Simulation summary

r²SCAN+rVV10 predicts that LaNa3Se6Y2 (C2/m, no. 12) has a band gap pressure coefficient of -48.7 meV/GPa, a computed derivative of the band gap with respect to ln V of 1.99 eV, a computed hydrostatic deformation potential of the lowest direct gap (dE/d ln V) of 1.97 eV and a hydrostatic bulk modulus of 40.7 GPa. r²SCAN+rVV10 gives Th3P4-type Sb4Th3 a band gap pressure coefficient of -21.5 meV/GPa, a computed derivative of the band gap with respect to ln V of 1.81 eV, a computed hydrostatic deformation potential of the lowest direct gap (dE/d ln V) of 0.21 eV and a hydrostatic bulk modulus of 84.4 GPa. r2SCAN meta-GGA gives Cs3Pb2(CO3)3I (C2/m) a band gap pressure coefficient of -40.7 meV/GPa, a computed derivative of the band gap with respect to ln V of 0.63 eV, a computed hydrostatic deformation potential of the lowest direct gap (dE/d ln V) of -0.09 eV and a hydrostatic bulk modulus of 15.5 GPa. r²SCAN+rVV10 gives Ca3SnTe4 (Cmmm, no. 65) a band gap pressure coefficient of -94.3 meV/GPa, a computed derivative of the band gap with respect to ln V of 4.02 eV, a computed hydrostatic deformation potential of the lowest direct gap (dE/d ln V) of 0.02 eV and a hydrostatic bulk modulus of 42.6 GPa. r²SCAN+rVV10 gives Ba2MnSe2Te (Pnma, no. 62) a band gap pressure coefficient of -61.7 meV/GPa, a computed derivative of the band gap with respect to ln V of 2.43 eV, a computed hydrostatic deformation potential of the lowest direct gap (dE/d ln V) of 2.43 eV, a volume scaling exponent of the magnetic moment of 0.10 and a hydrostatic bulk modulus of 39.4 GPa. r²SCAN+U gives Ca2CoWO6 (C2/m) a band gap pressure coefficient of -21.8 meV/GPa, a computed derivative of the band gap with respect to ln V of 3.31 eV, a computed hydrostatic deformation potential of the lowest direct gap (dE/d ln V) of 2.59 eV, a volume scaling exponent of the magnetic moment of 0.01 and a hydrostatic bulk modulus of 152 GPa. r2SCAN meta-GGA gives F6Ga2Si (Pnnm, no. 58) a band gap pressure coefficient of -117 meV/GPa, a computed derivative of the band gap with respect to ln V of 1.54 eV, a computed hydrostatic deformation potential of the lowest direct gap (dE/d ln V) of 1.36 eV and a hydrostatic bulk modulus of 13.1 GPa. r²SCAN+U predicts that BaF4OV (Pca21, no. 29) has a band gap pressure coefficient of -13.0 meV/GPa, a computed derivative of the band gap with respect to ln V of 0.71 eV, a computed hydrostatic deformation potential of the lowest direct gap (dE/d ln V) of 0.52 eV, a volume scaling exponent of the magnetic moment of 0.19 and a hydrostatic bulk modulus of 55.0 GPa.